DFT results

| Formula | Space group | Method | Remark | Enthalpy of mixing ΔH_mix from the P3m1 end members Al2NAs and In2NAs [meV per atom] |
|---|---|---|---|---|
| ordered Al1.5In0.5NAs | P3m1, No. 156 | LAK | doubtful: it includes the strain energy of another functional's geometry | -34.45 |